With PBEsol ΔSCF on r2SCAN+rVV10 geometries, we obtain for a surface Zn atom (bonded to 4 O; 2.5 Å below the adsorbate-free surface's top heavy atom) beside the adsorbed product of the step O-H* + AlMe3 → O-AlMe2* + CH4 on amorphous InGaZnO4 with 6.9 OH per nm² (coverage 0.86 per nm²) (remark: its lab check passed, but had no case like this; one small patch, and a learned potential made the glass; the surface is metastable, as it has a lower form; the product may have lower forms) a zinc 2p3/2 core-electron binding energy shift (ΔCEBE) from the same level in the substrate of 0.19 eV.
Calculations on a surface Zn atom (bonded to 4 O, and to Cl of the adsorbate; 1.0 Å below the adsorbate-free surface's top heavy atom) beside the adsorbed product of the step O-H* + MoO2Cl2 → O-MoO2Cl* + HCl on hydroxylated w-ZnO(0001) with a bridging OH coverage of 5.6 nm⁻² (coverage 0.92 × 10¹⁴ cm⁻²) with HSE06 ΔSCF on r2SCAN+rVV10 geometries (remark: its lab check passed, but had no case like this; the slab has an unscreened polarization field; the slab's own field lowers the top's lines by roughly 0.2 eV against the substrate's; the product may have lower forms) yield a zinc 2p3/2 core-electron binding energy shift (ΔCEBE) from the same level in the substrate of 0.44 eV.